Experiment gives unstrained Mn3O4 (body-centred tetragonal, I41/amd) a saturation moment per atom of 0.264 μB. Calculations on Mn<sub>3</sub>O<sub>4</sub> [I4<sub>1</sub>/amd] (+2% biaxial strain in the (100) plane, other dimensions held) with DFT-HSE06 (remark: not the ground state) yield a net magnetic moment μ of 1.9 μB per atom.

Calculations on ordered CoNiSi<sub>0.5</sub>Ge<sub>0.5</sub> [P-6m2] (at 4 GPa) with revPBE yield a DOS within ~0.2 eV of E<sub>F</sub> of 0.727 states/eV per atom.

Calculations on GeSi<sub>2</sub>O<sub>6</sub> [C222] (+3% uniaxial strain along [010]) with rigid-ion Morse (force field) yield an average volume per atom of 15 Å3/atom.

Calculations on In3P2Sb [I-4m2] with DFT-PBEsol yield an enthalpy of formation of -0.1 eV per atom.

Calculations on PtNi<sub>6</sub> [C2/m] (no spin) with DFT-PBEsol yield a computed band gap E<sub>g</sub> of 0.0 eV.

Calculations on TiWCu<sub>2</sub> [P4/mmm] with DFT-PBEsol yield a mass density of 10.95 g/cm³, an average nearest-neighbor distance of 2.677 Å, a lattice parameter a of 2.684 Å, a c of 7.553 Å and a mean bond length between the Cu site and its 13 nearest neighbours of 2.764 Å.

Calculations on In3GaSe4 [P3m1] with DFT (LDA) (remark: doubtful: it includes the strain energy of another functional's geometry) yield an enthalpy of formation of -0.5 eV per atom.

In experiments on RbBr (Fm-3m), the band gap is 7.4 eV (rocksalt). With GW (G0W0@PBE), we obtain for rock-salt RbBr [Fm-3m] a computed band gap E<sub>g</sub> of 6.8 eV.